{"compound": "BaAu2AlSn", "space_group": "P4/nmm", "system": "neutral Sn-on-Au antisite (9-fold site), 30-atom cell, from the pure elements", "method": "DFT (PBEsol)", "remark": "doubtful: a label or description may not fit the structure that was computed", "formation energy [eV]": 0.67}
{"compound": "HfSiC2", "space_group": "P-4m2, no. 115", "system": "V_Hf× defect, 32 atoms per supercell, pure elements as reference", "method": "SevenNet-0+D3(BJ) (machine-learned potential)", "formation energy [eV]": 7.36}